When the band of the bend of OH bonded to Si (mixed with the motion of the slab's own bonds; the lower in wavenumber of 2 such; one mode per cell) at the reacting site before the step O-H* + Si2Cl6 → O-Si(SiCl3)Cl2* + HCl (SiCl3 = trichlorosilyl) on amorphous SiO2 surface carrying 4.1 × 10¹⁴ OH/cm² (1.5 nm² cell) is calculated with GGA-PBEsol (remark: such values missed their lab check in r2SCAN+rVV10; one small patch, and a learned potential made the glass; less sure, as it couples to atoms that were held), the ω_harm is 812 cm⁻¹.